Calculated properties

BeZn4S3Se2 in R3m was studied in DFT-PBEsol, where its Debye temperature ΘD from the average sound velocity equals 339.6 K.

Within rVV10, triclinic C10H8BrNO2S in P-1 is found to have an electron band mass of 1.61 mₑ.